Computed values

* WGdH8 in I4mm: DFT (r2SCAN) density ρ 6.70 g cm⁻³, cohesive energy per atom 3.24 eV/atom
* Cu2PSe4 in I-42m: linear response in PBEsol electron-phonon coupling constant 0.67
* In2KF7 in Cmmm: DFT (r2SCAN) static dielectric constant ε0 8.9
* WN in Pm-3m: DFT (r2SCAN) intrinsic resistivity at 300 K 19.2 μΩ·cm
* BiRhSc in F-43m: PBEsol with the coupling to phonons linear specific heat coefficient 9.18 mJ/(mol K²)
* titanite (TiCaSiO5) in C2/c: DFT (r2SCAN) K0 136 GPa [experiment: bulk modulus 131.4 GPa (titanite A2/a, isothermal, high-pressure A2/a phase, fit to data above 3.6 GPa, K' fixed at 4, high-pressure X-ray diffraction)]
* Hf2PbBaO6 in Imm2: a calculation of effective masses (r2SCAN on HSE06's structure, without spin-orbit coupling) average effective mass of holes 1.43 m₀, DOS effective mass of electrons mde 0.76 m₀, lightest principal electron mass 0.34 m₀, effective electron mass mn* in the direction of largest mass 0.63 m₀, splitting between the lowest and next conduction bands at the conduction band minimum 1.33 eV, hole DOS mass 3.88 m₀
* CdSeO4 in Pmn21: r2SCAN+rVV10 magnetization M 0.00 μ_B/atom